Calculated properties

Compound  Space group  System  Method  Result
Mo1 Nb2 Ta1 W2  Cmmm  -  PBEsol  mean atomic volume 16.4 Å^3/atom
(001)-oriented As2 Cu1 Mg2 O8 surface  P-1  6.2 Å thick  PBEsol+SOC  largest atomic spin magnetic moment 0.595 Bohr magnetons; maximum magnitude of the site-projected orbital moment 0.094 Bohr magnetons
EuMgBi2  Fmmm  -  HSE06  largest atomic spin magnetic moment 7.011 Bohr magnetons
ZnAlAsS  R3m  (11-20) surface, 7.8 Å film  LDA  calculated band-gap energy 2.04 eV
As1 Bi2 La8 Sb3 Te2  P-1  -  r2SCAN  mean separation ⟨d⟩ between antimony and its 6 closest neighbors 3.255 Å
Ag1 Bi3 Na2 S8 Zr1  C2/m  -  r2SCAN+rVV10  electron effective mass m* 0.25 m0
C5 Ta2 W1 Zr2  C2/m  neutral vacant C site (next to 2 Ta and 4 Zr), simulation box of 30 atoms  HSE06  electronic density of states near the Fermi level (within about 0.4 eV) 0.257 states/eV per atom
(110)-oriented As1 Ge1 W1 surface  C2/m  12.1 Å thick  PBEsol  WF 4.91 eV